PET-OMAD-S (machine-learned potential) gives CaAuBiSe3 (space group P21/m) a formation energy per atom of -0.7 eV per atom.